Simulation summary

Ni_2/β-Si3N4(10-10) with surface NH2 and NH densities of 4.5 and 4.5 nm⁻², respectively, unreacted adsorbed state / rev-vdW-DF2 (remark: the same calculation in r2SCAN+rVV10 missed its lab check; may include a change of the surface itself; an atom lies within the surface; a lower flat form between the capping groups may have been missed; rests on an intact structure that is metastable against reacting with the surface) / heaped or upright form energy, taken relative to the flat-lying form 0.00 eV
cluster of 4 Sb atoms on adsorbate-free Ge(100) in the p(2×2) buckled-dimer reconstruction, unreacted adsorbed state / r²SCAN+rVV10 (remark: this method missed its lab check) / heaped or upright form energy, taken relative to the flat-lying form 0.34 eV
adsorbed aluminum cluster of 6 atoms on clean RuO2(110), unreacted adsorbed state / GGA-PBEsol (remark: the same calculation in r2SCAN+rVV10 missed its lab check; a larger cell may hold a lower, longer shape; rests on an intact structure that is metastable against reacting with the surface; the slab's magnetism may be an artefact) / heaped or upright form energy, taken relative to the flat-lying form 0.97 eV
adsorbed In cluster of size n = 4 on an isolated MoS2 monolayer with a 1/16 fraction of S vacancies in its top S plane, unreacted adsorbed state / r²SCAN+rVV10 (remark: this method missed its lab check; the flat form isn't level) / heaped or upright form energy, taken relative to the flat-lying form 0.24 eV
antimony cluster (n = 6) on a monolayer MoTe2 support, unreacted adsorbed state / r²SCAN+rVV10 (remark: this method missed its lab check; the flat form isn't level) / heaped or upright form energy, taken relative to the flat-lying form -1.83 eV
rhenium cluster (n = 4) on a bare monoclinic-phase HfO2(-111) substrate, unreacted adsorbed state / r²SCAN+rVV10 (remark: this method missed its lab check; rests on an intact structure that is metastable against reacting with the surface) / heaped or upright form energy, taken relative to the flat-lying form 0.63 eV
a 6-atom Nb cluster on Ir(111), unreacted with the surface / RPBE (remark: the same calculation in r2SCAN+rVV10 missed its lab check) / heaped or upright form energy, taken relative to the flat-lying form 0.99 eV
Zn_4/ZnO(10-10) (wurtzite, bare surface), unreacted adsorbed state / GGA-PBEsol (remark: the same calculation in r2SCAN+rVV10 missed its lab check; the flat form isn't level) / heaped or upright form energy, taken relative to the flat-lying form -0.49 eV